Computed values

formula; symmetry; case; method; remark; result
monoclinic Pt2Ni6GeSi3; Pm; neutral Ni vacancy (VNi) (site 1 of 6), supercell size: 24 atoms; r2SCAN meta-GGA; doubtful: the average over energy may be far from the value at the Fermi level itself, and can even change the other way; density of electronic states g(E) within roughly 0.4 eV on either side of the Fermi level 0.362 states/eV per atom
tetragonal Cu2As; P4/nmm; -; PBE+D3(BJ); -; density of electronic states g(E) within roughly 0.2 eV on either side of the Fermi level 0.355 states/eV per atom
spinel CdCr2S4; Fd-3m; -; GGA-PBE; -; enthalpy of formation -0.72 eV/atom
trigonal Ti2HfCN2; P3m1; substitutional Nb impurity at the Ti site (NbTi) (next to 6 N), biaxial ε∥ = +1% on (0001), 12.5% Nb; GGA-PBE; -; "a-axis lattice constant 3.147 angstrom; c 7.537 angstrom; mean dopant–neighbour distance over the 6 closest atoms 2.206 angstrom; ΔV/V (per-atom volumes) 0.363 %"